We ran r²SCAN on AgCa2In5 (I4/mmm, tetragonal) and found that its mean Ca Bader volume is 14.2 Å^3, its mean Ag Bader volume is 26.5 Å^3 and its mean In Bader volume is 28.5 Å^3.

We ran r²SCAN+U on Na2CoFeF8 (Cmmm) and found that its mean Na Bader volume is 7.8 Å^3, its mean Co Bader volume is 7.7 Å^3, its mean Fe Bader volume is 7.6 Å^3 and its mean F Bader volume is 15.2 Å^3.

When MnNbRhTi (P4mm, tetragonal) is calculated with r²SCAN, the mean Ti Bader volume is 10.2 Å^3, the mean Nb Bader volume is 15.9 Å^3, the mean Mn Bader volume is 16.0 Å^3 and the mean Rh Bader volume is 19.0 Å^3.

We ran r²SCAN on Al12CuMg16 (Cm, monoclinic) and found that its mean Mg Bader volume is 8.0 Å^3, its mean Cu Bader volume is 29.6 Å^3 and its mean Al Bader volume is 33.6 Å^3.

We ran r²SCAN on Al8La3Sc (R3m, rhombohedral) and found that its mean La Bader volume is 23.2 Å^3, its mean Sc Bader volume is 14.1 Å^3 and its mean Al Bader volume is 21.6 Å^3.

When AgCl4Fr2 (P4/mmm, tetragonal) is calculated with r²SCAN+rVV10, the mean Fr Bader volume is 42.0 Å^3, the mean Ag Bader volume is 24.0 Å^3 and the mean Cl Bader volume is 34.0 Å^3.

We ran r²SCAN on Ba2SrSbO6 (R-3) and found that its mean Ba Bader volume is 24.3 Å^3, its mean Sr Bader volume is 15.5 Å^3, its mean Sb Bader volume is 8.8 Å^3 and its mean O Bader volume is 15.1 Å^3.

We ran r²SCAN on Al3Nb12Pt (Pmmm, orthorhombic) and found that its mean Nb Bader volume is 17.4 Å^3, its mean Pt Bader volume is 23.1 Å^3 and its mean Al Bader volume is 15.4 Å^3.

We ran r²SCAN+rVV10 on Tl3CmS3 (P2_1/m, monoclinic) and found that its mean Tl Bader volume is 34.0 Å^3, its average Bader volume of Cm is 19.3 Å^3 and its mean S Bader volume is 27.5 Å^3.

When AgAuP4 (Cmmm, orthorhombic) is calculated with r²SCAN, the mean Ag Bader volume is 21.2 Å^3, the mean Au Bader volume is 21.9 Å^3 and the mean P Bader volume is 18.7 Å^3.

When Ag6Au8Pt (R-3, rhombohedral) is calculated with r²SCAN, the mean Pt Bader volume is 17.9 Å^3, the mean Ag Bader volume is 16.3 Å^3 and the mean Au Bader volume is 18.6 Å^3.

We ran r²SCAN on F4KTl (P3_1, trigonal) and found that its mean K Bader volume is 19.1 Å^3, its mean Tl Bader volume is 14.6 Å^3 and its mean F Bader volume is 15.3 Å^3.

When Cr4Si5Zr2 (Ibam, orthorhombic) is calculated with r²SCAN, the mean Zr Bader volume is 13.2 Å^3, the mean Cr Bader volume is 11.3 Å^3 and the mean Si Bader volume is 16.6 Å^3.

When In3S6Sb (P2_1/m, monoclinic) is calculated with r²SCAN+rVV10, the mean In Bader volume is 16.2 Å^3, the mean Sb Bader volume is 20.2 Å^3 and the mean S Bader volume is 26.8 Å^3.

We ran r²SCAN on MgPPt (Pmc2_1, orthorhombic) and found that its mean Mg Bader volume is 6.0 Å^3, its mean Pt Bader volume is 24.2 Å^3 and its mean P Bader volume is 20.9 Å^3.

We ran r²SCAN+rVV10 on Rb2MnCr2Se6 (C2/m) and found that its mean Rb Bader volume is 28.0 Å^3, its mean Mn Bader volume is 10.5 Å^3, its mean Cr Bader volume is 10.7 Å^3 and its mean Se Bader volume is 31.2 Å^3.

When BiCa2Ge2 (P4/mbm, tetragonal) is calculated with r²SCAN+rVV10, the mean Ca Bader volume is 14.8 Å^3, the mean Ge Bader volume is 30.2 Å^3 and the mean Bi Bader volume is 36.9 Å^3.

We ran r²SCAN on Rh5Sc4Zn (P4/mmm, tetragonal) and found that its mean Sc Bader volume is 9.9 Å^3, its mean Rh Bader volume is 21.4 Å^3 and its mean Zn Bader volume is 11.8 Å^3.

When HITeU (R3m, rhombohedral) is calculated with r²SCAN+rVV10, the mean U Bader volume is 20.1 Å^3, the mean H Bader volume is 6.8 Å^3, the mean Te Bader volume is 38.8 Å^3 and the mean I Bader volume is 38.4 Å^3.

We ran r²SCAN+rVV10 on C10H9NO2Se (P-1, triclinic) and found that its mean C Bader volume is 9.3 Å^3, its mean H Bader volume is 6.2 Å^3, its mean O Bader volume is 16.9 Å^3, its mean N Bader volume is 11.4 Å^3 and its mean Se Bader volume is 26.0 Å^3.

We ran r²SCAN on AsCeGd (I4/mmm, tetragonal) and found that its mean Ce Bader volume is 23.2 Å^3, its mean Gd Bader volume is 20.4 Å^3 and its mean As Bader volume is 30.2 Å^3.

When ordered NbIrGe0.5Si0.5 (Pm, monoclinic) is calculated with r²SCAN, the mean Nb Bader volume is 13.8 Å^3, the mean Ir Bader volume is 22.8 Å^3, the mean Ge Bader volume is 17.0 Å^3 and the mean Si Bader volume is 15.2 Å^3.

When Ag3AlLa2Zn4 (P-4m2, tetragonal) is calculated with r²SCAN, the mean La Bader volume is 23.6 Å^3, the mean Ag Bader volume is 23.3 Å^3, the mean Zn Bader volume is 18.6 Å^3 and the mean Al Bader volume is 16.1 Å^3.

When Cu2IrSc6 (Immm, orthorhombic) is calculated with r²SCAN, the mean Sc Bader volume is 13.9 Å^3, the mean Ir Bader volume is 38.3 Å^3 and the mean Cu Bader volume is 24.1 Å^3.